First-principles data

Formula & Space group & Case & experiment & Functional & Remark & Result \\
\hline
ordered CdS$_{0.4}$Se$_{0.6}$(100) surface & Imm2 & 4.2 Å slab & - & HSE06 & - & γ$_{surf}$ 0.27 J/m^2 \\
Cu$_{2}$GeSe$_{2}$Te(100) surface & Imm2 & 8.1 Å slab & - & MACE-MPA-0 (machine-learned potential) & - & γ$_{surf}$ 0.27 J/m^2 \\
ordered In$_{0.25}$Al$_{0.75}$As & I2$_{1}$2$_{1}$2$_{1}$ & neutral V$_{\mathrm{As}}$ center (next to 4 Al), 32 atoms per supercell, pure elements as reference & - & r2SCAN & - & energy of formation 4.51 eV \\
In$_{3}$BiSSeTe$_{4}$ & Cm & - & - & LDA & - & density of electronic states g(E) within roughly 0.4 eV on either side of the Fermi level 0.335 states/eV per atom; mixing energy relative to In$_{4}$SSeTe$_{4}$ and Bi$_{4}$SSeTe$_{4}$ in the Cm structure -0.965 meV atom⁻¹ \\
VS$_{2}$N$_{3}$Cl$_{2}$ & P$\bar{1}$ & P$_{\mathrm{N}}$ center (next to 1 S and 1 V), 16.7% P substitution & - & LDA & doubtful: differences from other cells or methods may come from unequal k-meshes, smearings or other settings & largest single-site spin moment (m$_{max}$) 0.795 Bohr magnetons \\
CaO (calcium oxide) & - & Sc$_{\mathrm{Ca}}$ center, 6.25% Sc substitution & - & HSE06 & doubtful & total spin magnetic moment of the cell 0.250 Bohr magnetons; largest single-site spin moment (m$_{max}$) 0.103 Bohr magnetons \\
intermetallic WNiIrCo & Ama2 & - & - & PBEsol & - & net spin moment 0.09 μB/atom \\
intermetallic CaMg$_{2}$Au$_{2}$ & I4/mmm & Li$_{\mathrm{Mg}}$ center, substituted fraction x = 1/10 & - & r2SCAN+SOC & doubtful: it includes the strain energy of another functional's geometry & substitutional energy 0.07 eV \\
SrNb$_{2}$O$_{6}$ (strontium niobium oxide) & C2/m & Cl$_{\mathrm{O}}$ center (site 1 of 3), substituted fraction x = 1/18 & - & rSCAN & - & total spin magnetic moment of the cell 1 Bohr magnetons; largest single-site spin moment (m$_{max}$) 0.794 Bohr magnetons \\
MnCoGe & P63/mmc & (10-10) surface, 3.5 Å film & - & HISS & - & density of electronic states g(E) within roughly 0.2 eV on either side of the Fermi level 0.322 states/eV per atom; spin polarization near E$_{F}$ 24.15 %; largest single-site spin moment (m$_{max}$) 4.246 Bohr magnetons \\
In$_{7}$GaAs$_{6}$Sb$_{2}$ & Pm & neutral V$_{\mathrm{In}}$ center (site 2 of 7), 32 atoms per supercell, pure elements as reference & - & MACE-MPA-0+D3(BJ) (machine-learned potential) & - & energy of formation 1.24 eV \\
Sc$_{2}$Ni$_{4}$GaGe$_{3}$ (scandium nickel gallium germanide) & P$\bar{4}$m2 & Zn$_{\mathrm{Ge}}$ center (4-fold site), substituted fraction x = 1/12 & - & r2SCAN & - & a 3.855 angstrom; cell parameter along the c axis 9.905 angstrom; average distance from the dopant site to its 4 nearest neighbors 2.420 angstrom; change in cell volume per atom -0.024 % \\
intermetallic TiMo$_{8}$ & I4/mmm & neutral H$_{\mathrm{i}}$ center, supercell size: 27 atoms, chemical potential limit: Ti-rich & - & rev-vdW-DF2 & doubtful: it includes the strain energy of another functional's geometry & energy of formation 0.05 eV \\
ordered CaGa$_{1.5}$Al$_{0.5}$(010) surface & Cm & 9.0 Å slab & - & LDA & - & density of electronic states g(E) within roughly 0.2 eV on either side of the Fermi level 0.535 states/eV per atom \\
RuIr2Co & P4/mmm & (110) surface, 5.7 Å film & - & optPBE-vdW & doubtful & spin polarization near E$_{F}$ -30.88 % \\
InAl$_{2}$NP$_{2}$(100) surface & Imm2 & 5.6 Å slab & - & HSE12s & - & IP 5.90 eV \\
intermetallic IrAl$_{2}$ & P$\bar{6}$2m & - & - & HSE06 & - & calculated band-gap energy 0.00 eV \\
Mg$_{2}$Ni$_{3}$O$_{8}$ (magnesium nickel oxide) & C2/m & Cl$_{\mathrm{O}}$ center (next to 1 Mg and 2 Ni), substituted fraction x = 1/16 & - & r2SCAN & - & substitutional energy 1.32 eV \\
Ra2CaWO6 & Fm-3m & (110) surface, 12.0 Å film & - & HSE06 & - & calculated band-gap energy 3.77 eV \\
Sr4STe2Se & Cmmm & - & - & PBEsol & - & average volume per atom 32.4 Å3/atom \\
CaWO$_{4}$ (calcium tungsten oxide) & I4$_{1}$/a & - & - & WC & - & calculated largest gap near E$_{F}$ 4.274 eV; calculated HOMO-LUMO gap 4.274 eV \\
UGe$_{3}$ (uranium germanide) & Pm$\bar{3}$m & (111) surface plane, 9.6 Å slab & bulk UGe3 (Pm-3m): band gap 0 eV (a metal, no gap) & r2SCAN+SOC & - & calculated band-gap energy 0.00 eV \\
Sr$_{2}$RuPt$_{3}$Ge$_{4}$ (strontium ruthenium platinum germanide) & P$\bar{4}$m2 & neutral Pt$_{\mathrm{i}}$ center, supercell size: 30 atoms & - & r2SCAN+D3(BJ) & - & density of electronic states g(E) within roughly 0.4 eV on either side of the Fermi level 0.362 states/eV per atom \\
SrMg2P2 & P-3m1 & (11-20) surface, 8.6 Å film & - & HSE06 & - & average nearest-neighbour interatomic distance 2.633 angstrom; slab thickness between the outermost nuclei 6.417 angstrom; minimum nearest-neighbour distance 2.519 angstrom \\
intermetallic Ti$_{4}$NbGa$_{3}$(100) surface & I4/mcm & 10.1 Å slab & - & r2SCAN & - & net spin moment 0.49 μB/atom \\
BaSn$_{2}$Ge$_{2}$ (barium tin germanide) & I4/mmm & - & - & r2SCAN & - & a 5.023 angstrom; cell parameter along the c axis 11.34 angstrom \\
intermetallic CeMnNi$_{4}$ & F$\bar{4}$3m & K$_{\mathrm{Ce}}$ center, substituted fraction x = 1/4 & - & SevenNet-l3i5 (machine-learned potential) & - & substitutional energy 4.34 eV \\
CeSF(001) surface & P4/nmm & 13.8 Å slab & - & r2SCAN & - & density of electronic states g(E) within roughly 0.2 eV on either side of the Fermi level 1.698 states/eV per atom; spin polarization near E$_{F}$ 99.97 %; largest single-site spin moment (m$_{max}$) 0.984 Bohr magnetons \\
Sc2SiTe & R-3m & (10-10) surface, 4.5 Å film & - & LDA & doubtful: it includes the strain energy of another functional's geometry & γ$_{surf}$ 1.15 J/m^2 \\
intermetallic Rh$_{8}$Cu & I4/mmm & - & - & PBEsol & - & lowest Γ-point phonon frequency excluding acoustic modes (imaginary reported as negative) 140.6 cm⁻¹ \\
intermetallic FeCoNi$_{3}$ & R3m & - & - & r2SCAN & - & calculated band-gap energy 0.00 eV \\
Hf$_{3}$Ti$_{2}$S$_{5}$Se$_{5}$ & Cm & 2D slab, thickness 1 layer & - & rVV10 & - & calculated minimum vertical band gap 0.154 eV \\